PBEsol on rescaled r2SCAN geometries predicts that cleavage on the (10-10) plane of IrAl3 (space group P63/mmc) (Na3As-type structure, a cut that shares one atomic plane's atoms between the two sides, with Al outermost on both sides) (remark: not checked against measurements) has a relaxed work of separation W_sep in the 1×1 surface cell (both surfaces combined) of 2.72 J/m2.
r2SCAN+rVV10 on r2SCAN geometries gives mode I cleavage on (10-10) in trigonal SiO2 (space group P3_121) (α-quartz-type, non-planar cleavage with the two halves interpenetrating by 1.15 Å, each oxygen-terminated) (remark: not checked against measurements; the slab may have begun to change phase, so it may depend on the thickness; may depend on the slab's thickness) a relaxed work of separation W_sep in the 1×1 surface cell (both surfaces combined) of 3.47 J/m2.
DFT-r2SCAN gives brittle cleavage along a (0001) sheet of Cd solutes occupying Ru lattice sites in hexagonal Ru (space group P6_3/mmc) (3.95 Cd atoms/nm² (1 per 4 primitive surface cells), charge-neutral supercell, cleaved between atomic layers 2.13 Å apart) (remark: not checked against measurements; r2SCAN probably overstates the clean faces' magnetism) a relaxed work of separation W_sep (both surfaces combined) of 4.26 J/m2.
RPBE on rescaled r2SCAN geometries gives mode I cleavage on (210) in cubic ZrC (space group Fm-3m) (cleaved with a step, in-plane cell dimensions 4.71 × 10.54 Å) (remark: not checked against measurements) a relaxed W_sep (two-surface total, lowest-energy r2SCAN geometry found) of 4.00 J/m2.
optB88-vdW on rescaled r2SCAN+rVV10 geometries predicts that cleavage on the (10-10) plane of HfS2 (space group P-3m1) (1T polytype, with a stepped cut in a cell of 3.63 × 11.75 Å) (remark: not checked against measurements; may depend on the slab's thickness) has a relaxed work of separation (both faces together, for the lowest structure found in r2SCAN+rVV10) of 1.514 J/m².
optB88-vdW on rescaled r2SCAN+rVV10 geometries gives mode I cleavage on (0001) in hexagonal MoTe2 (space group P6_3/mmc) (2H polytype, cleavage across the 3.52 Å gap between adjacent Te planes) (remark: not checked against measurements) a relaxed work of separation W_sep in the 1×1 surface cell (both surfaces combined) of 0.362 J/m2, a rigid decohesion energy (sum over both surfaces, no relaxation) of 0.362 J/m2 and a maximum cohesive stress σ_max for rigid separation, estimated at the r2SCAN+rVV10 peak position of 1.42 GPa.
RPBE on rescaled r2SCAN geometries predicts that mode I cleavage on (11-20) in trigonal Ni2Al3 (space group P-3m1) (D513, separation between layers spaced 2.00 Å, each face exposing Ni and Al) (remark: not checked against measurements) has a relaxed work of separation W_sep in the 1×1 surface cell (both surfaces combined) of 3.07 J/m2, a rigid decohesion energy (sum over both surfaces, no relaxation) of 3.12 J/m2 and a critical stress σc for rigid cleavage, estimated at the r²SCAN peak-stress opening of 22.0 GPa.
PBEsol on rescaled r2SCAN geometries gives mode I cleavage on (100) in cubic BeTe (space group F-43m) (cleaved with a step, in-plane cell dimensions 5.66 × 5.66 Å) (remark: not checked against measurements; the clean faces are a reconstruction, which may need heat to form; may depend on the slab's thickness) a relaxed W_sep (two-surface total, lowest-energy r2SCAN geometry found) of 1.667 J/m2.
DFT-r2SCAN gives cleavage on the (010) plane of ZrO2 (space group P21/c) (baddeleyite structure, axes a < b < c, β = 99°, cut between atomic planes 0.08 Å apart, with O outermost on both sides) (remark: not checked against measurements; may depend on the slab's thickness; the slab may have begun to change phase, so it may depend on the thickness) a relaxed work of separation W_sep in the 1×1 surface cell (both surfaces combined) of 2.98 J/m2.
DFT-r2SCAN predicts that brittle cleavage along a (100) sheet of Rh solutes occupying Mo lattice sites in cubic Mo (space group Im-3m) (2.52 Rh atoms/nm² (1 per 4 primitive surface cells), charge-neutral supercell, cleaved between atomic layers 1.58 Å apart) (remark: not checked against measurements; r2SCAN probably overstates the clean faces' magnetism) has a relaxed work of separation W_sep (both surfaces combined) of 6.04 J/m2.
RPBE on rescaled r2SCAN geometries gives cleavage through a sheet of Ag on Cu sites in the (111) plane of Cu (space group Fm-3m) (6.03 Ag per nm² or 1 per 3 primitive cells of the plane, neutral cell, cut between atomic planes 2.06 Å apart) (remark: not checked against measurements) a relaxed work of separation W_sep (both surfaces combined) of 1.80 J/m2.
RPBE on rescaled PBEsol geometries gives mode I cleavage on (001) in tetragonal FeNi (space group P4/mmm) (L1_0 phase, Ni/Fe terminations, interlayer spacing of 1.77 Å at the cleavage plane) (remark: not checked against measurements) a relaxed work of separation W_sep in the 1×1 surface cell (both surfaces combined) of 4.33 J/m2, a rigid decohesion energy (sum over both surfaces, no relaxation) of 4.38 J/m2 and a σ_max of the rigid traction–separation curve (estimated at the PBEsol peak position) of 29.9 GPa.
r2SCAN+rVV10 on r2SCAN geometries gives cleavage on the (10-10) plane of ZrB2 (space group P6/mmm) (AlB2-type structure, with a stepped cut in a cell of 3.17 × 7.10 Å) (remark: not checked against measurements; r2SCAN probably overstates the clean faces' magnetism) a relaxed W_sep (two-surface total, lowest-energy r2SCAN geometry found) of 7.93 J/m2.
r2SCAN+rVV10 on r2SCAN geometries predicts that mode I cleavage on (111) in cubic LiF (space group Fm-3m) (stepped cut, 5.64 Å × 5.64 Å cell with a cell angle of 60°) (remark: not checked against measurements; a lower structure may be missing; may depend on the slab's thickness) has a relaxed W_sep (two-surface total, lowest-energy r2SCAN geometry found) of 2.22 J/m2.
PBEsol on rescaled r2SCAN geometries predicts that mode I cleavage on (10-11) in hexagonal MoP (space group P-6m2) (WC-type, cleaved between atomic layers 1.75 Å apart to give Mo- and P-terminated surfaces) (remark: not checked against measurements; may be of another magnetic state) has a relaxed work of separation W_sep in the 1×1 surface cell (both surfaces combined) of 4.58 J/m2, a rigid decohesion energy (sum over both surfaces, no relaxation) of 5.01 J/m2 and a critical stress σc for rigid cleavage, estimated at the r²SCAN peak-stress opening of 39.3 GPa.
DFT-r2SCAN gives mode I cleavage on (100) in cubic Ge (space group Fd-3m) (interlayer spacing 1.42 Å at the cleavage plane) (remark: not checked against measurements) a relaxed work of separation W_sep in the 1×1 surface cell (both surfaces combined) of 3.22 J/m2, a rigid decohesion energy (sum over both surfaces, no relaxation) of 3.44 J/m2, an ideal cleavage strength (rigid separation) of 24.3 GPa, a separation δ at maximum traction of 0.6 Å and a rigid W_sep per broken bond of 1.73 eV.